LaCuO3 (Pm-3m) / HSE06 hybrid DFT / ΔEf: -2.0 eV per atom
monoclinic RbSiF5 (#5) / r²SCAN+rVV10 / ΔEf: -3.4 eV per atom
monoclinic ScP2O2N3 (#14) / r2SCAN meta-GGA / ΔEf: -1.8 eV per atom
TeF6 (R-3) / r²SCAN+rVV10 / ΔEf: -2.3 eV per atom
Zr5In7Ga5Sn3 (F222) / r2SCAN meta-GGA / ΔEf: -0.4 eV per atom
tetragonal La2InGe2 (#127) / r2SCAN meta-GGA / ΔEf: -0.9 eV per atom
cubic NbRh2Zn (#225) / r2SCAN meta-GGA / ΔEf: -0.5 eV per atom
CuGa3Te5 (P213) / r²SCAN+rVV10 / ΔEf: -0.3 eV per atom
rhombohedral PbHfS3 (#161) / r2SCAN meta-GGA / ΔEf: -1.3 eV per atom
trigonal LiHf2N3 (#164) / r2SCAN meta-GGA / ΔEf: -1.7 eV per atom
orthorhombic SrTiSiO5 (#19) / HSE06 hybrid DFT / ΔEf: -3.1 eV per atom
Cs3BS3 (R-3c) / r²SCAN0 / ΔEf: -1.2 eV per atom